First-principles data

Task: estimate the TASK result for B replacing Si near the interface between nitrided SiO2 and the 4H-SiC(11-20) substrate (4H-SiC side, 1.9 Å from interface no. 1) (remark: one site in one model; shallow levels aren't counted).
Answer: stable charge state in the p-type limit (E_F at the top of the 4H-SiC valence band) 0.00 e and thermodynamically stable charge state with the Fermi level at the 4H-SiC CBM -1 e